DFT results

In2ZnPdIr2Ti3 [Amm2] / MACE-MPA-0 (machine-learned potential) / formation enthalpy: -0.5 eV/atom
vanadium molybdenum silicide V2MoSi2 [P4/mbm] / PBEsol / formation enthalpy: -0.5 eV/atom
Zr3VC3N [R3m] / PBEsol / formation enthalpy: -1.1 eV/atom
RbSiO [I4/mmm] / PBEsol / formation enthalpy: -1.0 eV/atom
palladium gallium phosphide Pd5GaP [P4/mmm] / MACE-MPA-0 (machine-learned potential) / formation enthalpy: -0.6 eV/atom
lithium barium silver phosphide LiBa2AgP2 [P-6m2] / SOGGA11 / formation enthalpy: -1.0 eV/atom
Ru-Co-Ir compound RuCo4Ir3 [Pmmm] / PBEsol / formation enthalpy: 0.1 eV/atom
Ta-Ag compound Ta4Ag [I4/m] / PBEsol / formation enthalpy: 0.2 eV/atom
Ta-Mo compound Ta2Mo9 [C2/m] / LDA (remark: doubtful: it includes the strain energy of another functional's geometry) / formation enthalpy: -0.1 eV/atom
Hf-Sn compound Hf3Sn [Cmcm] / PBEsol / formation enthalpy: -0.3 eV/atom
ScAlTa2O8 [I-4] / PBEsol / formation enthalpy: -3.1 eV/atom
La-Ni-Al compound LaNi2Al5 [Immm] / r2SCAN (remark: doubtful: it includes the strain energy of another functional's geometry) / formation enthalpy: -0.6 eV/atom
Ta3Mo5 [R32] / r2SCAN / formation enthalpy: 0.0 eV/atom
RhSrO6I [P312] / SevenNet-0+D3(BJ) (machine-learned potential) / formation enthalpy: -1.3 eV/atom
Sb2Ga2STe5 [Cm] / SG4 (remark: doubtful: it includes the strain energy of another functional's geometry) / formation enthalpy: 0.0 eV/atom
sodium strontium beryllium fluoride Na2SrBe2F8 [R-3m] / optPBE-vdW (remark: doubtful: it includes the strain energy of another functional's geometry) / formation enthalpy: -3.5 eV/atom